Relaxed structures from a DFT study of Cr on Ti's site at the coherent twin boundary through the cations on (111) in TiN (Fm-3m)

They can include metastable forms and reference structures, such as a clean host or a free molecule. Learned potentials proposed many of the starting structures, and made any amorphous part.

A guest at one site (CrN126Ti125, net moment 2.2 μB), relaxed in r2SCAN:
252
Lattice="8.9782 0 0 -4.4891 7.7754 0 0 0 34.3876" pbc="T T T"
Ti 5.986 3.456 1.149
Ti 1.497 6.048 1.143
Ti 1.497 0.864 1.15
Ti 4.489 0.866 1.153
Ti 7.482 0.864 1.153
Ti 0 3.456 1.152
Ti 2.994 3.455 1.153
Ti -1.496 6.047 1.152
Ti 4.49 6.048 1.153
N 0 1.728 2.37
N 2.993 1.728 2.368
N 5.985 1.728 2.368
N -1.496 4.32 2.367
N 1.496 4.319 2.368
N 4.489 4.319 2.368
N -2.992 6.912 2.37
N -0.001 6.912 2.368
N 2.995 6.913 2.365
Ti 0.001 0.001 3.587
Ti 2.989 0.006 3.587
Ti 1.499 2.586 3.587
Ti 4.489 2.592 3.585
Ti 7.477 2.593 3.584
Ti 0 5.183 3.586
Ti 2.991 5.19 3.581
Ti 5.984 5.179 3.584
Ti 1.501 7.77 3.581
N 1.495 0.863 4.824
N 4.485 0.865 4.82
N 7.483 0.865 4.822
N -0.002 3.456 4.819
N 2.992 3.452 4.82
N 5.985 3.455 4.823
N -1.497 6.046 4.819
N 4.491 6.048 4.822
N 1.503 6.051 4.808
Ti 0.006 1.737 6.038
Ti 5.98 1.729 6.034
Ti -1.5 4.317 6.048
Ti 1.495 4.335 6.024
Ti 4.487 4.315 6.034
Ti -2.981 6.912 6.038
Ti 0.013 6.903 6.024
Ti 2.982 6.905 6.037
Ti 2.974 1.717 6.073
N 1.5 2.618 7.216
N 4.476 2.584 7.236
N 7.481 2.59 7.232
N -0.004 5.181 7.228
N 2.99 5.183 7.229
N 5.983 5.183 7.232
N -1.472 7.765 7.216
N 1.495 7.773 7.229
N 4.474 7.766 7.232
Cr 1.326 0.766 8.524
Ti 4.485 0.843 8.524
Ti 7.461 0.861 8.524
Ti 0.014 3.444 8.524
Ti 2.973 3.463 8.524
Ti 5.976 3.45 8.524
Ti 1.487 6.042 8.524
Ti 4.476 6.031 8.524
Ti -1.5 6.065 8.524
N 1.5 2.618 9.832
N 4.476 2.584 9.813
N 7.481 2.59 9.817
N -0.004 5.181 9.82
N 2.99 5.183 9.82
N 5.983 5.183 9.817
N -1.472 7.765 9.832
N 1.495 7.773 9.82
N 4.474 7.766 9.817
Ti 0.006 1.737 11.01
Ti 2.974 1.717 10.975
Ti 5.98 1.729 11.014
Ti -1.5 4.317 11.001
Ti 1.495 4.335 11.024
Ti 4.487 4.315 11.014
Ti -2.981 6.912 11.01
Ti 0.013 6.903 11.024
Ti 2.982 6.905 11.011
N 1.495 0.863 12.224
N 4.485 0.865 12.228
N 7.483 0.865 12.227
N -0.002 3.456 12.229
N 2.992 3.452 12.228
N 5.985 3.455 12.226
N -1.497 6.046 12.229
N 4.491 6.048 12.227
N 1.503 6.051 12.241
Ti 0.001 0.001 13.461
Ti 2.989 0.006 13.461
Ti 1.499 2.586 13.461
Ti 4.489 2.592 13.464
Ti 7.477 2.593 13.464
Ti 0 5.183 13.463
Ti 2.991 5.19 13.468
Ti 5.984 5.179 13.464
Ti 1.501 7.77 13.468
N 0 1.728 14.678
N 2.993 1.728 14.681
N 5.985 1.728 14.681
N -1.496 4.32 14.682
N 1.496 4.319 14.68
N 4.489 4.319 14.681
N -2.992 6.912 14.678
N -0.001 6.912 14.68
N 2.995 6.913 14.683
Ti 1.497 0.864 15.898
Ti 4.489 0.866 15.895
Ti 7.482 0.864 15.895
Ti 0 3.456 15.897
Ti 2.994 3.455 15.895
Ti 5.986 3.456 15.899
Ti -1.496 6.047 15.897
Ti 1.497 6.048 15.906
Ti 4.49 6.048 15.895
N 0 0 17.121
N 2.993 0 17.121
N 5.985 0.001 17.122
N -1.496 2.592 17.121
N 1.496 2.592 17.121
N 4.489 2.592 17.122
N -2.993 5.184 17.121
N 0 5.183 17.121
N 2.994 5.183 17.122
Ti 0 1.728 18.346
Ti 2.993 1.728 18.346
Ti 5.986 1.727 18.345
Ti -1.495 4.32 18.345
Ti 1.496 4.319 18.346
Ti 4.488 4.32 18.345
Ti -2.993 6.911 18.346
Ti 0 6.911 18.346
Ti 2.993 6.912 18.347
N 1.496 0.864 19.562
N 4.489 0.864 19.563
N 7.482 0.864 19.563
N 0 3.456 19.563
N 2.993 3.456 19.563
N 5.986 3.456 19.562
N -1.496 6.048 19.563
N 1.497 6.048 19.562
N 4.49 6.048 19.563
Ti 0.001 0 20.777
Ti 2.993 0 20.777
Ti 5.985 0 20.777
Ti -1.496 2.592 20.777
Ti 1.497 2.592 20.777
Ti 4.489 2.592 20.778
Ti -2.993 5.184 20.777
Ti 0.001 5.184 20.777
Ti 2.993 5.183 20.777
N 0 1.728 22.015
N 2.993 1.728 22.014
N 5.986 1.728 22.015
N -1.496 4.32 22.015
N 1.497 4.32 22.015
N 4.489 4.32 22.015
N -2.993 6.912 22.015
N 0 6.912 22.015
N 2.993 6.912 22.014
Ti 1.497 0.864 23.234
Ti 4.489 0.864 23.235
Ti 7.482 0.864 23.235
Ti 0 3.456 23.235
Ti 2.993 3.456 23.235
Ti 5.986 3.456 23.234
Ti -1.496 6.048 23.235
Ti 1.496 6.048 23.235
Ti 4.489 6.048 23.235
N 0 0 24.424
N 2.993 0 24.424
N 5.986 0 24.424
N -1.496 2.592 24.424
N 1.497 2.592 24.424
N 4.489 2.592 24.424
N -2.993 5.184 24.424
N 0 5.184 24.424
N 2.993 5.184 24.424
Ti 0 1.728 25.718
Ti 2.993 1.728 25.718
Ti 5.986 1.728 25.718
Ti -1.496 4.32 25.718
Ti 1.497 4.32 25.718
Ti 4.489 4.32 25.718
Ti -2.993 6.912 25.718
Ti 0 6.912 25.718
Ti 2.993 6.912 25.718
N 0 0 27.012
N 2.993 0 27.012
N 5.986 0 27.012
N -1.496 2.592 27.012
N 1.497 2.592 27.012
N 4.489 2.592 27.012
N -2.993 5.184 27.012
N 0 5.184 27.012
N 2.993 5.184 27.012
Ti 1.497 0.864 28.202
Ti 4.489 0.864 28.201
Ti 7.482 0.864 28.201
Ti 0 3.456 28.201
Ti 2.993 3.456 28.201
Ti 5.986 3.456 28.202
Ti -1.496 6.048 28.201
Ti 1.496 6.048 28.201
Ti 4.489 6.048 28.201
N 0 1.728 29.421
N 2.993 1.728 29.422
N 5.986 1.728 29.421
N -1.496 4.32 29.421
N 1.497 4.32 29.421
N 4.489 4.32 29.421
N -2.993 6.912 29.421
N 0 6.912 29.421
N 2.993 6.912 29.422
Ti 0.001 0 30.659
Ti 2.993 0 30.659
Ti 5.985 0 30.659
Ti -1.496 2.592 30.659
Ti 1.497 2.592 30.659
Ti 4.489 2.592 30.658
Ti -2.993 5.184 30.659
Ti 0.001 5.184 30.659
Ti 2.993 5.183 30.659
N 1.496 0.864 31.874
N 4.489 0.864 31.873
N 7.482 0.864 31.873
N 0 3.456 31.873
N 2.993 3.456 31.873
N 5.986 3.456 31.874
N -1.496 6.048 31.873
N 1.497 6.048 31.874
N 4.49 6.048 31.873
Ti 0 1.728 33.09
Ti 2.993 1.728 33.09
Ti 5.986 1.727 33.091
Ti -1.495 4.32 33.091
Ti 1.496 4.319 33.09
Ti 4.488 4.32 33.091
Ti -2.993 6.911 33.09
Ti 0 6.911 33.09
Ti 2.993 6.912 33.089
N 0 0 34.315
N 2.993 0 34.315
N 5.985 0.001 34.314
N -1.496 2.592 34.315
N 1.496 2.592 34.315
N 4.489 2.592 34.315
N -2.993 5.184 34.315
N 0 5.183 34.315
N 2.994 5.183 34.314

A guest at one site (CrN126Ti125, net moment 2.2 μB), relaxed in r2SCAN:
252
Lattice="8.9782 0 0 -4.4891 7.7754 0 0 0 34.3876" pbc="T T T"
Ti 1.496 0.864 1.15
Ti 5.984 3.455 1.149
Ti 1.495 6.047 1.143
Ti 4.489 0.864 1.151
Ti 7.481 0.865 1.152
Ti -0.001 3.455 1.154
Ti 2.992 3.456 1.151
Ti -1.498 6.047 1.154
Ti 4.49 6.047 1.152
N 0 1.727 2.368
N 2.993 1.728 2.371
N 5.986 1.728 2.367
N -1.497 4.319 2.368
N 1.496 4.318 2.366
N 4.489 4.32 2.367
N -2.994 6.912 2.368
N -0.002 6.912 2.366
N 2.993 6.912 2.369
Ti 0.006 0.004 3.588
Ti -1.496 2.594 3.585
Ti 1.493 2.588 3.587
Ti 4.495 2.595 3.583
Ti -2.991 5.183 3.585
Ti 0.005 5.187 3.58
Ti 2.989 5.18 3.583
Ti -1.501 7.774 3.587
Ti 1.491 7.774 3.583
N 1.497 0.864 4.824
N 4.492 0.866 4.819
N 7.483 0.865 4.819
N 0.002 3.451 4.822
N 2.996 3.457 4.819
N 5.987 3.456 4.822
N 1.487 6.042 4.807
N 4.49 6.048 4.819
N -1.5 6.051 4.822
Ti 2.998 1.731 6.024
Ti 5.993 1.732 6.042
Ti -1.495 4.32 6.03
Ti 1.497 4.329 6.033
Ti 4.497 4.324 6.042
Ti 0.009 6.907 6.033
Ti 2.974 6.901 6.019
Ti 0.005 1.708 6.063
Ti -3.008 6.926 6.063
N 5.984 0.002 7.227
N -1.484 2.587 7.235
N 1.497 2.607 7.227
N 4.501 2.598 7.228
N -2.991 5.197 7.235
N 0.003 5.185 7.231
N 2.994 5.182 7.227
N -1.483 7.769 7.227
N 4.449 7.752 7.208
Ti 7.495 0.841 8.524
Ti 4.5 0.872 8.524
Cr 1.728 0.998 8.524
Ti 0.007 3.473 8.524
Ti 3.005 3.461 8.524
Ti 6 3.464 8.524
Ti -1.478 6.044 8.524
Ti 1.504 6.052 8.524
Ti 4.476 6.071 8.524
N 5.984 0.002 9.821
N -1.484 2.587 9.813
N 1.497 2.607 9.822
N 4.501 2.598 9.821
N -2.991 5.197 9.813
N 0.003 5.185 9.818
N 2.994 5.182 9.821
N -1.483 7.769 9.822
N 4.449 7.752 9.84
Ti 0.005 1.708 10.986
Ti 2.998 1.731 11.025
Ti 5.993 1.732 11.006
Ti -1.495 4.32 11.019
Ti 1.497 4.329 11.015
Ti 4.497 4.324 11.006
Ti -3.008 6.926 10.986
Ti 0.009 6.907 11.015
Ti 2.974 6.901 11.029
N 1.497 0.864 12.224
N 4.492 0.866 12.229
N 7.483 0.865 12.23
N 0.002 3.451 12.226
N 2.996 3.457 12.229
N 5.987 3.456 12.227
N 1.487 6.042 12.241
N 4.49 6.048 12.23
N -1.5 6.051 12.226
Ti 0.006 0.004 13.461
Ti -1.496 2.594 13.464
Ti 1.493 2.588 13.462
Ti 4.495 2.595 13.465
Ti -2.991 5.183 13.464
Ti 0.005 5.187 13.469
Ti 2.989 5.18 13.465
Ti -1.501 7.774 13.462
Ti 1.491 7.774 13.465
N 0 1.727 14.68
N 2.993 1.728 14.678
N 5.986 1.728 14.681
N -1.497 4.319 14.681
N 1.496 4.318 14.682
N 4.489 4.32 14.681
N -2.994 6.912 14.68
N -0.002 6.912 14.682
N 2.993 6.912 14.68
Ti 1.496 0.864 15.899
Ti 4.489 0.864 15.897
Ti 7.481 0.865 15.897
Ti -0.001 3.455 15.895
Ti 2.992 3.456 15.897
Ti 5.984 3.455 15.9
Ti -1.498 6.047 15.895
Ti 1.495 6.047 15.906
Ti 4.49 6.047 15.897
N -0.001 0 17.121
N 2.993 0 17.121
N 5.986 0.001 17.122
N -1.496 2.592 17.122
N 1.496 2.592 17.121
N 4.488 2.591 17.122
N -2.993 5.184 17.122
N -0.001 5.183 17.122
N 2.993 5.183 17.122
Ti 0 1.728 18.346
Ti 2.993 1.728 18.345
Ti 5.985 1.726 18.345
Ti -1.496 4.32 18.345
Ti 1.497 4.319 18.347
Ti 4.488 4.32 18.345
Ti -2.993 6.911 18.346
Ti 0 6.912 18.347
Ti 2.993 6.911 18.345
N 1.496 0.864 19.562
N 4.488 0.864 19.563
N 7.482 0.864 19.563
N 0 3.455 19.563
N 2.992 3.455 19.563
N 5.985 3.456 19.562
N -1.497 6.047 19.563
N 1.496 6.047 19.562
N 4.489 6.047 19.563
Ti 0 0 20.777
Ti 2.992 0 20.777
Ti 5.986 -0.001 20.777
Ti -1.497 2.592 20.778
Ti 1.496 2.591 20.777
Ti 4.489 2.592 20.777
Ti -2.993 5.183 20.778
Ti -0.001 5.183 20.778
Ti 2.992 5.184 20.777
N 0 1.728 22.015
N 2.992 1.728 22.015
N 5.985 1.728 22.015
N -1.497 4.319 22.016
N 1.496 4.319 22.015
N 4.489 4.32 22.015
N -2.993 6.911 22.015
N 0 6.911 22.015
N 2.993 6.911 22.015
Ti 1.496 0.864 23.235
Ti 4.489 0.864 23.235
Ti 7.482 0.864 23.235
Ti 0 3.456 23.235
Ti 2.992 3.455 23.235
Ti 5.985 3.456 23.234
Ti -1.497 6.047 23.235
Ti 1.496 6.047 23.235
Ti 4.489 6.047 23.235
N -0.001 0 24.424
N 2.993 0 24.424
N 5.985 0 24.424
N -1.497 2.592 24.424
N 1.496 2.592 24.424
N 4.489 2.592 24.424
N -2.993 5.183 24.424
N 0 5.183 24.424
N 2.992 5.183 24.424
Ti 0 1.728 25.718
Ti 2.992 1.728 25.718
Ti 5.985 1.728 25.718
Ti -1.497 4.319 25.718
Ti 1.496 4.319 25.718
Ti 4.489 4.319 25.718
Ti -2.993 6.911 25.718
Ti 0 6.911 25.718
Ti 2.992 6.911 25.718
N -0.001 0 27.012
N 2.993 0 27.012
N 5.985 0 27.012
N -1.497 2.592 27.012
N 1.496 2.592 27.012
N 4.489 2.592 27.012
N -2.993 5.183 27.012
N 0 5.183 27.012
N 2.992 5.183 27.012
Ti 1.496 0.864 28.201
Ti 4.489 0.864 28.201
Ti 7.482 0.864 28.201
Ti 0 3.456 28.201
Ti 2.992 3.455 28.201
Ti 5.985 3.456 28.202
Ti -1.497 6.047 28.201
Ti 1.496 6.047 28.201
Ti 4.489 6.047 28.201
N 0 1.728 29.421
N 2.992 1.728 29.421
N 5.985 1.728 29.421
N -1.497 4.319 29.421
N 1.496 4.319 29.421
N 4.489 4.32 29.421
N -2.993 6.911 29.421
N 0 6.911 29.421
N 2.993 6.911 29.421
Ti 0 0 30.659
Ti 2.992 0 30.659
Ti 5.986 -0.001 30.659
Ti -1.497 2.592 30.658
Ti 1.496 2.591 30.659
Ti 4.489 2.592 30.659
Ti -2.993 5.183 30.658
Ti -0.001 5.183 30.658
Ti 2.992 5.184 30.659
N 1.496 0.864 31.874
N 4.488 0.864 31.873
N 7.482 0.864 31.873
N 0 3.455 31.873
N 2.992 3.455 31.873
N 5.985 3.456 31.874
N -1.497 6.047 31.873
N 1.496 6.047 31.874
N 4.489 6.047 31.873
Ti 0 1.728 33.09
Ti 2.993 1.728 33.091
Ti 5.985 1.726 33.091
Ti -1.496 4.32 33.091
Ti 1.497 4.319 33.089
Ti 4.488 4.32 33.091
Ti -2.993 6.911 33.09
Ti 0 6.912 33.089
Ti 2.993 6.911 33.091
N -0.001 0 34.315
N 2.993 0 34.315
N 5.986 0.001 34.314
N -1.496 2.592 34.314
N 1.496 2.592 34.315
N 4.488 2.591 34.314
N -2.993 5.184 34.314
N -0.001 5.183 34.314
N 2.993 5.183 34.314

A guest at one site (CrN126Ti125, net moment 1.1 μB), relaxed in r2SCAN:
252
Lattice="8.9782 0 0 -4.4891 7.7754 0 0 0 34.3876" pbc="T T T"
Ti 1.496 6.048 1.145
Ti 1.496 0.864 1.152
Ti 4.489 0.865 1.155
Ti 7.482 0.865 1.155
Ti -0.001 3.455 1.155
Ti 2.993 3.455 1.155
Ti 5.985 3.456 1.152
Ti -1.497 6.047 1.155
Ti 4.49 6.047 1.155
N 0 1.728 2.371
N 2.993 1.728 2.371
N 5.985 1.727 2.371
N -1.495 4.32 2.371
N 1.496 4.32 2.371
N 4.488 4.32 2.371
N -2.993 6.911 2.371
N 0 6.912 2.371
N 2.993 6.912 2.371
Ti 0.004 0.002 3.588
Ti 2.989 0.002 3.588
Ti 1.496 2.587 3.588
Ti 4.491 2.593 3.588
Ti 7.479 2.593 3.588
Ti 0.002 5.185 3.591
Ti 2.991 5.185 3.591
Ti 5.985 5.181 3.588
Ti 1.496 7.773 3.591
N 1.496 0.864 4.823
N 4.488 0.864 4.825
N 7.483 0.864 4.825
N 0.001 3.455 4.825
N 2.992 3.455 4.825
N 5.985 3.456 4.826
N -1.497 6.049 4.825
N 1.496 6.048 4.823
N 4.49 6.049 4.825
Ti 0.004 1.725 6.041
Ti 2.989 1.725 6.041
Ti 5.985 1.73 6.042
Ti -1.498 4.319 6.042
Ti 1.496 4.335 6.031
Ti 4.491 4.319 6.042
Ti -2.993 6.916 6.041
Ti 0.014 6.904 6.031
Ti 2.979 6.904 6.031
N 0.021 0.012 7.245
N 2.972 0.012 7.245
N 5.985 0.003 7.233
N -1.49 2.588 7.236
N 1.496 2.567 7.245
N 4.483 2.588 7.236
N -2.993 5.191 7.236
N -0.002 5.182 7.233
N 2.995 5.182 7.233
Cr 1.496 0.864 8.526
Ti 4.481 0.858 8.525
Ti 7.49 0.858 8.525
Ti 0.009 3.452 8.525
Ti 2.984 3.452 8.525
Ti 5.985 3.456 8.525
Ti 1.496 6.048 8.525
Ti -1.495 6.057 8.525
Ti 4.488 6.057 8.525
N 0.021 0.012 9.806
N 2.972 0.012 9.806
N 5.985 0.003 9.818
N -1.49 2.588 9.815
N 1.496 2.567 9.806
N 4.483 2.588 9.815
N -2.993 5.191 9.815
N -0.002 5.182 9.818
N 2.995 5.182 9.818
Ti 0.004 1.725 11.01
Ti 2.989 1.725 11.01
Ti 5.985 1.73 11.009
Ti -1.498 4.319 11.009
Ti 1.496 4.335 11.02
Ti 4.491 4.319 11.009
Ti -2.993 6.916 11.01
Ti 0.014 6.904 11.02
Ti 2.979 6.904 11.02
N 1.496 0.864 12.228
N 4.488 0.864 12.226
N 7.483 0.864 12.226
N 0.001 3.455 12.226
N 2.992 3.455 12.226
N 5.985 3.456 12.225
N -1.497 6.049 12.226
N 1.496 6.048 12.228
N 4.49 6.049 12.226
Ti 0.004 0.002 13.463
Ti 2.989 0.002 13.463
Ti 1.496 2.587 13.463
Ti 4.491 2.593 13.462
Ti 7.479 2.593 13.462
Ti 0.002 5.185 13.46
Ti 2.991 5.185 13.46
Ti 5.985 5.181 13.462
Ti 1.496 7.773 13.46
N 0 1.728 14.679
N 2.993 1.728 14.679
N 5.985 1.727 14.68
N -1.495 4.32 14.68
N 1.496 4.32 14.68
N 4.488 4.32 14.68
N -2.993 6.911 14.679
N 0 6.912 14.68
N 2.993 6.912 14.68
Ti 1.496 0.864 15.899
Ti 4.489 0.865 15.896
Ti 7.482 0.865 15.896
Ti -0.001 3.455 15.896
Ti 2.993 3.455 15.896
Ti 5.985 3.456 15.899
Ti -1.497 6.047 15.896
Ti 1.496 6.048 15.905
Ti 4.49 6.047 15.896
N -0.001 0 17.121
N 2.993 0 17.121
N 5.985 0.001 17.121
N -1.497 2.592 17.121
N 1.496 2.592 17.121
N 4.489 2.592 17.121
N -2.993 5.183 17.121
N -0.001 5.183 17.121
N 2.993 5.183 17.121
Ti -0.001 1.728 18.345
Ti 2.993 1.728 18.345
Ti 5.985 1.726 18.344
Ti -1.495 4.321 18.344
Ti 1.496 4.32 18.346
Ti 4.488 4.321 18.344
Ti -2.993 6.911 18.345
Ti 0 6.911 18.346
Ti 2.993 6.911 18.346
N 1.496 0.864 19.563
N 4.489 0.864 19.563
N 7.482 0.864 19.563
N 0 3.455 19.563
N 2.993 3.455 19.563
N 5.985 3.456 19.562
N -1.497 6.048 19.563
N 1.496 6.048 19.562
N 4.489 6.048 19.563
Ti 0 0 20.778
Ti 2.993 0 20.778
Ti 5.985 0 20.778
Ti -1.496 2.592 20.778
Ti 1.496 2.592 20.778
Ti 4.489 2.592 20.778
Ti -2.993 5.183 20.778
Ti 0 5.183 20.778
Ti 2.993 5.183 20.778
N 0 1.728 22.015
N 2.993 1.728 22.015
N 5.985 1.728 22.016
N -1.496 4.32 22.016
N 1.496 4.319 22.015
N 4.489 4.32 22.016
N -2.993 6.911 22.015
N 0 6.912 22.015
N 2.993 6.912 22.015
Ti 1.496 0.864 23.235
Ti 4.489 0.864 23.236
Ti 7.482 0.864 23.236
Ti 0 3.456 23.236
Ti 2.993 3.456 23.236
Ti 5.985 3.456 23.235
Ti -1.497 6.048 23.236
Ti 1.496 6.048 23.235
Ti 4.489 6.048 23.236
N 0 0 24.425
N 2.993 0 24.425
N 5.985 0 24.425
N -1.496 2.592 24.425
N 1.496 2.592 24.425
N 4.489 2.592 24.425
N -2.993 5.184 24.425
N 0 5.184 24.425
N 2.993 5.184 24.425
Ti 0 1.728 25.719
Ti 2.993 1.728 25.719
Ti 5.985 1.728 25.719
Ti -1.496 4.32 25.719
Ti 1.496 4.32 25.719
Ti 4.489 4.32 25.719
Ti -2.993 6.912 25.719
Ti 0 6.911 25.719
Ti 2.993 6.911 25.719
N 0 0 27.014
N 2.993 0 27.014
N 5.985 0 27.014
N -1.496 2.592 27.014
N 1.496 2.592 27.014
N 4.489 2.592 27.014
N -2.993 5.184 27.014
N 0 5.184 27.014
N 2.993 5.184 27.014
Ti 1.496 0.864 28.204
Ti 4.489 0.864 28.203
Ti 7.482 0.864 28.203
Ti 0 3.456 28.203
Ti 2.993 3.456 28.203
Ti 5.985 3.456 28.204
Ti -1.497 6.048 28.203
Ti 1.496 6.048 28.203
Ti 4.489 6.048 28.203
N 0 1.728 29.424
N 2.993 1.728 29.424
N 5.985 1.728 29.423
N -1.496 4.32 29.423
N 1.496 4.319 29.423
N 4.489 4.32 29.423
N -2.993 6.911 29.424
N 0 6.912 29.423
N 2.993 6.912 29.423
Ti 0 0 30.66
Ti 2.993 0 30.66
Ti 5.985 0 30.661
Ti -1.496 2.592 30.66
Ti 1.496 2.592 30.66
Ti 4.489 2.592 30.66
Ti -2.993 5.183 30.66
Ti 0 5.183 30.661
Ti 2.993 5.183 30.661
N 1.496 0.864 31.876
N 4.489 0.864 31.875
N 7.482 0.864 31.875
N 0 3.455 31.875
N 2.993 3.455 31.875
N 5.985 3.456 31.877
N -1.497 6.048 31.875
N 1.496 6.048 31.876
N 4.489 6.048 31.875
Ti -0.001 1.728 33.093
Ti 2.993 1.728 33.093
Ti 5.985 1.726 33.094
Ti -1.495 4.321 33.094
Ti 1.496 4.32 33.093
Ti 4.488 4.321 33.094
Ti -2.993 6.911 33.093
Ti 0 6.911 33.093
Ti 2.993 6.911 33.093
N -0.001 0 34.318
N 2.993 0 34.318
N 5.985 0.001 34.318
N -1.497 2.592 34.318
N 1.496 2.592 34.318
N 4.489 2.592 34.318
N -2.993 5.183 34.318
N -0.001 5.183 34.318
N 2.993 5.183 34.318
